Simulation summary

formula & symmetry & system & method & remark & result \\
\hline
organosilica glass (SiCOH) with Si:CH3 = 3:2 (model composition Si$_{27}$C$_{18}$O$_{45}$H$_{54}$) & - & reaction Si-O + H2O → Si-OH + H-O of one molecule with one Si-O bond, attack on the Si of an SiO4 unit at one 1.61 Å bond chosen for a low saddle point, leaving O shared by 2 Si with a bridging angle of 133° & PBE0-D3(BJ) on r²SCAN+rVV10 geometries & the same calculation in r2SCAN+rVV10 missed its lab check on reaction energies; the glass is a bond-switching model & energy of reaction from the separated gas molecule and glass, negative when energetically favored -0.10 eV \\
H-terminated 4H-SiC(11$\bar{2}$0) (apart from the reaction site) & - & band of the Si-H stretch of SiH3 bonded to C (the higher in wavenumber of 2 such; one mode per cell) at the reacting site after the step SiH4(g) → SiH3* + H* (at two bonded surface atoms (bare Si and bare C)), slab model with a cell area of 1.1 nm² & PBEsol & the product may have lower forms & harmonic wavenumber 2184 cm-1 \\
vacancy-compensated Y-doped Hf$_{0.5}$Zr$_{0.5}$O$_2$ (monoclinic, P21/c) with 6.25% Y on cation sites and 1.56% vacancies on O sites & - & +2% biaxial strain relative to the polar phase's (111) plane, lowest-energy orientation for this phase, one Hf$_{15}$Zr$_{15}$Y$_2$O$_{63}$ SQS cell & r²SCAN+rVV10 & - & density (ρ) 7.996 g/cm^3; ω$_{eff}$ of the polar phonons 338 cm-1 \\
the reaction Ru(dmpd)2(g) + 3 CH3CH2OH(g) → Ru(s) + 3 CH3CHO(g) + 7 C2H4(g) & - & dmpd: 2,4-dimethylpentadienyl & RPBE//rev-vdW-DF2 & this method missed its lab check, putting depositions too far uphill & reaction energy from total electronic energies 3.07 eV; ΔG at 200 °C with each gas at 1 bar -2.57 eV; ΔG at 300 °C with each gas at 1 bar -3.60 eV; ΔG at 400 °C with each gas at 1 bar -4.61 eV \\
NF3 adsorbed on fluorinated wurtzite ZnO(10-10), with 11.9 F per nm² & - & coverage 0.75 per nm², reacted: split into NO (with O from the surface, unbound) and 3 × F (on Zn), 3 F-N bonds opened & RPBE-D3//r²SCAN+rVV10 & not checked against measurements; the surface is metastable, as it has a lower form; other products may be lower & reactive chemisorption energy, gas-phase reference (negative = exothermic) -3.56 eV \\
gas-phase reaction Cu(hfac) + H2O → Cu(OH) + Hhfac & - & hfac: hexafluoroacetylacetonato & r²SCAN-D4//PBE0-D3(BJ) & not checked against measurements & heat of reaction at 298 K (ΔH, negative if exothermic) 133.1 kJ/mol \\
3C-SiC (space group F-43m) doped with 3.0×10²¹ cm⁻³ As occupying 6.25% of the C sites & - & neutral dopants on a regular lattice, r2SCAN cell of the dopant-free crystal, SOC off & TASK on r²SCAN geometries & not checked against measurements & impurity scattering potential for electrons (rms matrix element times cell volume) at q = 1.44 Å⁻¹ and 0.00 eV from the conduction band edge 110 eV Å³ \\
BN (boron nitride) & #216 & tin substituting for boron, charge state +1, free-carrier scattering neglected, defect concentration 1 × 10²⁰ cm⁻³, T = 300 K, RTA & PBEsol (partly with r²SCAN force constants) + T-matrix and Boltzmann transport & the same calculation in r2SCAN missed its lab check on dopants that give free carriers; the defect's scattering is probably a little low; from a small supercell, whose images affect the defect strongly & phonon frequency at 50% cumulative lattice thermal conductivity 12 THz; cutoff phonon mean free path for 50% accumulation of κ$_{lat}$ 82 nm \\
amorphous phase of In-Ga-Zn-O with 4:1:1 cation stoichiometry & - & In atom (neighbours O at 2.16, 2.18, 2.25, 2.26 and 2.29 Å; nearest metal Ga at 3.03 Å; 1.85 Å from the defect) with the most spin in its sphere at an O vacancy (charge +1; the missing O was bonded to 2 In and 1 Ga; nearest metals In at 1.9 Å, In at 2.0 Å, Ga at 2.8 Å, In at 3.2 Å and In at 4.0 Å) & r2SCAN & a learned potential made the glass; it may ionize in a larger cell; this form is never the stable one in HSE06 & N$_s$↑ − N$_s$↓ in the atom's PAW sphere 0.075 electrons; p spin population ρ$_p$ inside the atom's PAW sphere 0.043 electrons; local d spin magnetization in the PAW sphere 0.009 electrons \\
wurtzite CoO(0001) with 5.7 bridging OH per nm² (a model of cobalt's native oxide) & - & reaction O-H* + Hf(NMe2)4 → O-Hf(NMe2)3* + HNMe2 (Hf(NMe2)4 = tetrakis(dimethylamido)hafnium) at a full inhibitor layer of acetic acid (bound by AcOH + OH* → C2H3O2* + H2O; 5.7 per nm²), less one molecule per cell,, 1.40 nm² cell, gas at 10 Pa & transition-state theory on optB88-vdW//r²SCAN+rVV10 & not checked against measurements; this method nearly closes the oxide's gap; with estimated vibrations & log10(r$_{net}$ / s⁻¹) per site at 150 °C, competing reactions neglected -11.0; log10(r$_{net}$ / s⁻¹) per site at 250 °C, competing reactions neglected -10.3; log10(r$_{net}$ / s⁻¹) per site at 350 °C, competing reactions neglected -9.8 \\
amorphous SiO2 with 4.1 F per nm² & - & ligand transfer F* + Hhfac → hfac* + HF, which hands hfac to a top Si atom (originally bonded to 3 O and 1 F), 1.45 nm² cell & r²SCAN+rVV10 & one patch of a glass that a learned potential made & oxygen-silicon distance in the transition-state geometry, for the bond that forms 1.71 angstrom; hydrogen-fluorine distance in the transition-state geometry, for the bond that forms 1.14 angstrom; r(H-O) at the TS, bond broken 1.18 angstrom; r(F-Si) at the TS, bond broken 1.95 angstrom; lower bound on the magnitude of the transition-state imaginary frequency 148 cm-1 \\
reaction Mo(PhMe)2* + O* → Mo(PhMe)* + cyclo[C(CH3)(O)CHCHCHCHCH]* on Mo(110) & - & - & harmonic transition-state theory on r²SCAN+rVV10//rev-vdW-DF2 & the same calculation in rev-vdW-DF2 missed its lab check on barriers; the path may rise further; only an estimate, as no saddle converged & base-10 logarithm of the per-site forward rate constant in s⁻¹ at 200 °C and unit coverages -0.4; base-10 logarithm of the per-site forward rate constant in s⁻¹ at 300 °C and unit coverages 1.7; base-10 logarithm of the per-site forward rate constant in s⁻¹ at 400 °C and unit coverages 3.2; base-10 logarithm of the per-site reverse rate constant in s⁻¹ at 300 °C and unit coverages -12.2 \\
Si (silicon) & - & divacancy, spin-polarized, total moment 1 μB at charge state +1 and 0 μB at charge state 0 & HISS & may be a broken-symmetry spin state; other motions may carry the capture; such barriers missed their lab check, and real ones can be far lower & Marcus barrier height for electron trapping at the defect with charge +1 1.53 eV \\
additional La atom in phosphosilicate glass (PSG) containing one P atom for every eight Si atoms & - & charge q = +3, E$_F$ − E$_{VBM}$ = E$_g$/2, mean of the per-cell minimum-energy sites & r²SCAN+rVV10 on r²SCAN geometries & not checked against measurements; the glass is a bond-switching model & solution energy relative to bulk La -1.59 eV; dissolution energy with respect to a free La atom -5.80 eV \\
C & Fd-3m & in tension along [100], other stresses relaxed & r2SCAN & - & shortest C–C bond length at peak stress among bonds present in the unstrained crystal 1.78 angstrom; maximum C-C distance at maximum stress among pairs that are neighbors at zero strain 1.78 angstrom \\
molybdenite (molybdenum(IV) sulfide) & #194 & interstitial hydrogen neighboring niobium substituting for molybdenum, 2H polytype, at the measured lattice, charge 0, Cs symmetry, local vibrational mode: the highest of 3, mainly a stretch of S-H & r2SCAN & the structure may be metastable in r2SCAN & harmonic wavenumber 2491 cm-1; harmonic wavenumber with deuterium substituted for the hydrogen atom of the defect 1789 cm-1; harmonic LVM frequency with S-34 replacing one S-32 atom located 1.36 Å from the defect's H atom 2489 cm-1 \\